First-principles data

r²SCAN gives La4RhRu in No. 15 a real dielectric function ε_1(633 nm) of -0.66 and an Im(ε) at 633 nm of 15.